Simulation summary

DFT-r2SCAN predicts that Pb segregated at the Σ9 (221)[1-10] symmetric tilt grain boundary in fcc Cu (replacing copper 2.2 Å from the grain-boundary plane, one solute atom for every 0.77 nm²) (remark: this method missed its lab check) has an energy of the segregated solute minus that of the solute on a substitutional site in bulk Cu of -0.29 eV.
DFT-r2SCAN predicts that Ta impurity at the coincidence interface of (111)-oriented Cu and (0001)-oriented Ru (on the Cu site 3.2 Å from the interface, 1 solute atom per 0.72 nm², 13:12 surface cell match, 16.1° rotation, Ru strained by -2.7% and -2.7%) (remark: not checked against measurements; an idealized interface, with no sites tried inside the Ru) has an energy of the segregated solute minus that of the solute on a substitutional site in bulk Cu of -0.31 eV.
DFT-r2SCAN predicts that Ti at the coincidence boundary between Cu (111) and hexagonal wurtzite AlN (000-1) terminated by N (lowest-energy interstitial site, 1 solute per 0.72 nm², 13:9 surface-cell coincidence, twist 13.9°, AlN strain -2.2% and -2.2%) (remark: not checked against measurements; an idealized interface, with no sites tried inside the AlN) has an energy of the segregated solute minus that of the solute on a substitutional site in bulk Cu of -1.63 eV.
DFT-r2SCAN gives interfacial Bi in the Cu(111)/Al2O3(0001) coincidence interface (alpha polymorph of Al2O3, O-terminated) (Γ = 1/0.72 atoms/nm², 13:4 interface supercell, twisted by 13.9°, Al2O3 lattice strained -4.2% and -4.2%) (remark: not checked against measurements; an idealized interface, with no sites tried inside the Al2O3; the host has moments that may be an artifact) a minimum segregation energy over all sites, relative to a substitutional site in bulk Cu (negative if bound) of -1.69 eV.
DFT-r2SCAN predicts that In at the coincidence interface of Cu(111) with Ta-terminated rock-salt TaN(111) (substituting on the most open Cu site, one solute atom per 0.72 nm², matched at 13:9 surface cells, rotated by 13.9°, TaN strained by -2.3% and -2.3%) (remark: not checked against measurements; an idealized interface, with no sites tried inside the TaN; the partner has distorted) has an energy of the segregated solute minus that of the solute on a substitutional site in bulk Cu of -0.14 eV.
DFT-PBEsol gives chlorine segregated at the Cu(001)∥TiN(001) coincidence interface (Γ = 1/0.83 atoms/nm², 13:9 interface supercell, twisted by 33.7°, TiN lattice strained 1.5% and 1.5%) (remark: not checked against measurements; an idealized interface, with no sites tried inside the TiN) a minimum segregation energy over all sites, relative to a substitutional site in bulk Cu (negative if bound) of -1.65 eV.
DFT-PBEsol predicts that Ti at the coincidence interface of Cu(111) with Ti(0001) (area per solute 0.66 nm², surface cell ratio 4:3, relative rotation 30°, residual Ti strain -0.6% / -0.6%) (remark: not checked against measurements; an idealized interface, with no sites tried inside the Ti) has a minimum segregation energy over all sites, relative to a substitutional site in bulk Cu (negative if bound) of -0.08 eV.
RPBE+D4 gives Si-doped Cu(111)/bilayer graphene coincidence interface (1 solute per 0.66 nm², 12:13 surface-cell coincidence, twist 16.1°, graphene strain -1.5% and -1.5%) (remark: not checked against measurements; an idealized interface, with no sites tried inside the graphene) a minimum segregation energy over all sites, relative to a substitutional site in bulk Cu (negative if bound) of -0.30 eV.
DFT-PBEsol predicts that the S atom at the Cu/Ta2N coincidence interface with Cu(111) parallel to Ta-terminated trigonal Ta2N(0001) (Γ = 1/0.72 atoms/nm², 13:9 interface supercell, twisted by 13.9°, Ta2N lattice strained -1.2% and -1.2%) (remark: not checked against measurements; an idealized interface, with no sites tried inside the Ta2N) has a minimum segregation energy over all sites, relative to a substitutional site in bulk Cu (negative if bound) of -0.81 eV.
RPBE predicts that Ag segregated to the coincidence interface between Cu(111) and C-terminated 3C-SiC(-1-1-1) (Γ = 1/0.72 atoms/nm², 13:9 interface supercell, twisted by 13.9°, SiC lattice strained -1.4% and -1.4%) (remark: not checked against measurements; an idealized interface, with no sites tried inside the SiC) has a minimum segregation energy over all sites, relative to a substitutional site in bulk Cu (negative if bound) of -0.09 eV.
DFT-r2SCAN gives Co at the coincidence interface of Cu(111) with O-terminated α-quartz SiO2(0001) (substituting on the most open Cu site, one solute atom per 0.66 nm², matched at 4:1 surface cells, rotated by 0°, SiO2 strained by 2.8% and 2.8%) (remark: not checked against measurements; an idealized interface, with no sites tried inside the SiO2) an energy of the segregated solute minus that of the solute on a substitutional site in bulk Cu of -0.35 eV.
DFT-r2SCAN predicts that interfacial Nb in the Cu(111)/Si3N4(0001) coincidence interface (beta polymorph of Si3N4) (lowest-energy interstitial site, 1 solute per 0.50 nm², 9:1 surface-cell coincidence, twist 0°, Si3N4 strain -0.3% and -0.3%) (remark: not checked against measurements; an idealized interface, with no sites tried inside the Si3N4) has an energy of the segregated solute minus that of the solute on a substitutional site in bulk Cu of -0.16 eV.